DFT results

Gd3InO6 in Cmc2_1, tin dopant on an indium site, 1 in 4 by BEEF-vdW => maximum atom-resolved spin moment 6.758 μ_B
CuCrGeS4 in C2/m by r2SCAN+rVV10 => theoretical maximum bandgap in the neighbourhood of the Fermi energy 0.263 eV, theoretical energy of the lowest unoccupied state relative to the highest occupied state 0.263 eV
RuFeSi in Cmcm by HSE06 => theoretical E_gap 0.00 eV
In3Al2P3Sb2(11-20) surface in R3m, 4.2 Å film by PBEsol => surface energy per unit area 0.47 J/m^2
Pd4Ni in I4/mmm by MEAM (force field) (remark: without LO-TO splitting) => highest phonon wavenumber at q = 0 (without LO–TO splitting) 227 1/cm
RuIr4 in I4/m, (110) surface, 12.8 Å film by PBEsol => E_vac − EF 5.08 eV
UNi2P2 in I4/mmm by LDA => average DOS within approximately ±0.2 eV of the Fermi level 1.379 states/eV per atom, spin polarisation near the Fermi level 36.43 %, maximum atom-resolved spin moment 1.073 μ_B
YLuS2Te in C2 by SCAN (remark: doubtful: it includes the strain energy of another functional's geometry) => E_mix (ref. Lu2S2Te and Y2S2Te, both Immm) 3.159 meV/atom
Fr3KBrCl3 in Amm2 by HSE06 => Debye temperature derived from elastic moduli 112.9 K
IrSn2 in Fm-3m, sodium dopant on an iridium site, 1 in 8 by r2SCAN => average DOS within approximately ±0.4 eV of the Fermi level 0.345 states/eV per atom
NbWS2Se2 in Cm, neutral antisite sulfur on the selenium sublattice (site 1 of 4), 24-atom cell by HISS => average DOS within approximately ±0.4 eV of the Fermi level 0.273 states/eV per atom
Ti3NbC2N2 in Cmmm, neutral missing titanium atom (next to 2 C and 4 N), 32-atom cell by HSE06 => average DOS within approximately ±0.4 eV of the Fermi level 0.230 states/eV per atom
gamma-indium monoselenide, manganese dopant on an indium site (site 2 of 2), 1 in 14 by LDA (remark: doubtful: the moment doesn't fit the electron count, so bands are partly filled on this k-mesh) => theoretical energy of the lowest unoccupied state relative to the highest occupied state 0.000 eV
PtPd4Cu3 in Pmma, neutral antisite copper on the platinum sublattice, 32-atom cell, from the pure elements by PET-MAD-S 1.6 (machine-learned potential) => E_form -0.02 eV
Ti2CAs in P6_3/mmc, aluminum dopant on an arsenic site, 25% Al by r2SCAN => a-axis lattice constant 3.161 Å, lattice constant c 12.42 Å, average of the 6 shortest interatomic distances from the doping site 2.901 Å, volume change per atom 1.371 %
Mn2AlO6 in P-31m by PBEsol => ΔEf -1.98 eV per atom
Ti3TlC in Pm-3m by PBEsol => average DOS within approximately ±0.4 eV of the Fermi level 0.764 states/eV per atom, G_VRH 91.86 GPa, VRH Young's modulus 231.4 GPa, elastic constant C11 309.7 GPa, elastic constant C12 85.53 GPa, elastic constant C44 80.40 GPa
wurtzite-derived zinc antimony nitride in Cmc2_1 by PBEsol => G_VRH 66.08 GPa, VRH Young's modulus 172.2 GPa, ν_VRH 0.303, longitudinal sound velocity vl (polycrystalline) 6.078 km/s, vt (polycrystal) 3.232 km/s, Debye temperature derived from elastic moduli 458.6 K
double perovskite Cs2AgAuCl6(100) surface in I4/mmm, 3.6 Å film by HSE06 => electron affinity 4.52 eV
TaNb2Mo3(110) surface in P4/mmm, 4.5 Å film by HSE06 => E_vac − EF 4.49 eV
Mg3TiRh4(11-20) surface in R-3m, 8.7 Å film by r2SCAN+D3(BJ) => E_vac − EF 4.27 eV
SrFeO2Cl in C2/m by HSE06 (remark: not the ground state) => total magnetic moment per atom 1.00 μB per atom
K3H2F in I4/mmm, chlorine dopant on a fluorine site, 1 in 9 by r2SCAN => a-axis lattice constant 3.933 Å, lattice constant c 16.70 Å, average of the 6 shortest interatomic distances from the doping site 2.983 Å, volume change per atom 2.849 %
Sr2PdNiAs4 in Pm, cadmium dopant on a palladium site, 1 in 4 by PBEsol => a-axis lattice constant 4.394 Å, b 4.575 Å, lattice constant c 8.575 Å, average of the 5 shortest interatomic distances from the doping site 2.670 Å, volume change per atom 1.721 %